A-type La₂O₃, Pt substitutional on La | HSE | distance from the Pt atom to its nearest neighbour, O (charge -3) 2.01 Å | displacement of the Pt atom from the lattice site (charge -3) 1.29 Å
zinc-blende BAs, interstitial C diffusion, path: the lowest for long-range travel, charge -2 | GGA-PBEsol (remark: an unconfirmed saddle; not checked against measurements) | migration barrier 1.43 eV | migration volume (positive if pressure raises the barrier) 0.2 Å³ | slope of the migration barrier with tensile biaxial strain in the (001) plane (minimum over orientations) -49 meV/% | slope of the migration barrier with tensile biaxial strain in the (001) plane (maximum over orientations) 91 meV/% | slope of the migration barrier with tensile strain under uniaxial stress along [110] (minimum over orientations) -60 meV/% | slope of the migration barrier with tensile strain under uniaxial stress along [110] (maximum over orientations) 123 meV/%
monoclinic HfO2 (P21/c), Ta on Hf's site next to Y on Hf's site, charge -1, spin 1/2, about C1 symmetry, nucleus: Ta with 7 O at 2.00 to 2.24 Å, part of the defect and with the most spin | DD-PBE0 on HSE06 geometries | net spin on the atom (in its Voronoi cell) 0.670 electrons
gaseous RhF, name: rhodium monofluoride | binary-encounter-Bethe (BEB) theory on G0W0 levels//ωB97X-D3(BJ) (remark: not checked against measurements) | peak total electron-impact ionization cross section 8.26 Å² | electron energy at the peak of the ionization cross section 85 eV
Ir(CH₂CHCH₂)₃(ads) → Ir(CH₂CHCH₂)₂(ads) + CH₂CHCH₂(ads) on O-covered Ir(111), initial O coverage 5.0 atoms nm⁻², supercell area of 1.61 nm² | harmonic transition-state theory on RPBE//rev-vdW-DF2 (remark: any barrier to entering the layer is left out; DFT didn't follow the whole path; may be too fast, as any rise to the separated fragments isn't counted) | log10 of the reaction probability per collision from the gas (300 °C, if the layer doesn't block it) -11.4
YF₃ bulk (Pnma), etch reaction YF3(s) + 3 HBr(g) → YBr3(g) + 3 HF(g) | ωB97M-V//r2SCAN+rVV10 (remark: only r2SCAN+rVV10 has a lab check's verdict) | overall reaction energy per atom removed 4.81 eV
amorphous multicomponent oxide with In, Ga and Zn cations in a mole ratio of 1:2:1, O atom (bonded to 3 Ga; 2.92 Å from the defect) at an O vacancy (charge +2; the missing O was bonded to 1 In and 3 Ga; nearest metals In at 2.0 Å, Ga at 2.3 Å, Ga at 2.3 Å, Ga at 2.6 Å and Ga at 3.4 Å) | HSE06 on r2SCAN geometries (remark: such values missed their lab check; a learned potential made the glass; includes a lasting rearrangement of the glass) | quadrupole coupling C_Q of ¹⁷O 6.00 MHz
perovskite BaTiO3 with 1 Y for Ti and 1 F for O in 8 formula units, lowest arrangement found, stress-free, space group P1, pseudocubic axes a ≤ b ≤ c, single domain at 0 K and fixed strain | DFT-LDA (remark: the same calculation in r2SCAN+rVV10 missed its lab check; the cell is polar, so this may be a frozen ferroelectric's response) | lowest principal static permittivity 28.6 | highest principal static permittivity 57.8
zinc-blende GaAs (F-43m), Ga on As's site next to S on As's site, charge 0, spin 1/2, about C1 symmetry, nucleus: S with 4 Ga at 2.43 to 2.52 Å, part of the defect, 4.06 Å from the atom with the most spin | r2SCAN on HSE06 geometries (remark: sensitive to the k-mesh) | quadrupole coupling eQVzz/h of ³³S 4.65 MHz | net spin on the atom (in its Voronoi cell) 0.000 electrons
ZnO, Cu substitutional on Zn neighboring an Al substitutional on Zn, charge +1, spin 1/2, about Cs symmetry, nucleus: Zn with 4 O at 1.97 to 1.99 Å, 3.18 Å from the atom with the most spin, mean of 2 alike | PBEsol on HSE06 geometries (remark: the isotropic part lacks core polarization) | isotropic ⁶⁷Zn hyperfine coupling a -2.15 MHz | axial ⁶⁷Zn hyperfine coupling b (A∥ = a + 2b) -0.49 MHz
Si–Ge bond oxidation by peracetic acid in water (Si(GeH₃)(OH)F–GeH₃ cluster model of SiGe), multistep oxidation in 1 M etchant with 3 extra explicit solvent waters | ωB97M-V/SMD//B3LYP-D4 (remark: this method missed its lab check; ωB97M-V's barriers for Ge and SiGe are far above those from measured etch rates) | Gibbs energy barrier at 25 °C (largest rise from the reactants or any minimum reached first) 65.6 kJ/mol | log10 of the Eyring rate per bond in s⁻¹ (25 °C, 1 mol/L of etchant) 1.3 | log10 of the second-order Eyring rate constant per bond in L mol⁻¹ s⁻¹ (25 °C, dilute limit) 1.3
initially adsorbate-free p(2×2) buckled-dimer Si₀.₅Ge₀.₅(100), bearing 4.9 adsorbed H atoms per nm², 1.23 nm² supercell | r2SCAN+rVV10 (remark: one random arrangement of the alloy) | mean Bader charge before the modification (surface Si bonded to 1 H of the added atoms) 0.03 e | mean Bader charge after the modification (surface Si bonded to 1 H of the added atoms) 0.86 e | mean length of the intact back bonds to Ge, Si before the modification (surface Si bonded to 1 H of the added atoms) 2.380 Å | mean length of the intact back bonds to Ge, Si after the modification (surface Si bonded to 1 H of the added atoms) 2.397 Å